First-principles data

- B1 manganese(II) oxide: GGA-PBEsol (remark: not the ground state) density of states within about 0.2 eV of the Fermi level 0.524 states/eV per atom, mean Fermi velocity 4.392 10⁵ m/s, spin polarisation near the Fermi level 30.02 %, largest spin moment on one atom 4.130 μB; vs experiment: ordered moment = 5 μB (for Mn, neutron diffraction)
- TaWN2 (space group Imm2), (100) surface, 5.8 Å film: GGA-PBE density of states within about 0.2 eV of the Fermi level 0.639 states/eV per atom
- orthorhombic tungsten ditelluride, 2D slab, 2 layers: r2SCAN+D3(BJ) density of states within about 0.2 eV of the Fermi level 0.148 states/eV per atom
- Co2HfSi2 (cobalt hafnium silicide) (space group I4/mmm), (100) slab, 9.3 Å film: r2SCAN meta-GGA density of states within about 0.2 eV of the Fermi level 0.815 states/eV per atom
- CdI2-type iron(II) iodide, 2D slab, 3 layers: DFT-LDA density of states within about 0.2 eV of the Fermi level 1.301 states/eV per atom, spin polarisation near the Fermi level -94.94 %, largest spin moment on one atom 3.383 μB
- δ-TiH2 (space group Fm-3m), (110) surface, 4.7 Å film: GGA-PBE density of states within about 0.2 eV of the Fermi level 0.576 states/eV per atom
- Mg-Zn compound MgZn, slab cut parallel to the (100) plane, about 8 Å thick ({11-20} on the underlying hexagonal axes), with In for the outermost Mg: GGA-PBE density of states within about 0.2 eV of the Fermi level 0.341 states/eV per atom
- ZrCuSiAs (space group P4/nmm), (100) surface, 5.5 Å film: GGA-PBEsol density of states within about 0.2 eV of the Fermi level 0.625 states/eV per atom